First-principles data

Task: estimate the r2SCAN meta-GGA result for B₂Ce₃N₃Ni₂ (#139).
Answer: d ln μ/d ln V of the magnetic moment μ 2.81 and bulk modulus 157 GPa

Q: What does r2SCAN meta-GGA give for Ca₂Ir₄MgSn₃ (#115)?
A: The number of electrons in occupied 5d states per Ir atom is 8.4, the occupied Ir 5d band center relative to the Fermi level is -2.35 eV, the number of electrons in occupied 5s states per Sn atom is 1.5, the occupied Sn 5s band center relative to the Fermi level is -8.15 eV, the number of electrons in occupied 5p states per Sn atom is 3.0 and the occupied Sn 5p band center relative to the Fermi level is -3.56 eV.

Q: What does r2SCAN meta-GGA give for Zr4MnPd (P4/mcc) (remark: metallic, and in good metals electrons carry most of the heat)?
A: The B/G ratio is 5.37, the longitudinal sound velocity is 4.31 km s⁻¹, the shear sound velocity is 1.66 km s⁻¹, the Debye-averaged speed of sound is 1.89 km s⁻¹, the θD is 206 K and the minimum phonon thermal conductivity is 0.57 W/(m K).

Q: What does r2SCAN meta-GGA give for Ir₂Ti₃Zn (#164)?
A: The interband contribution to ε2 at 3 eV is 18 and the interband contribution to ε2 at 5 eV is 12.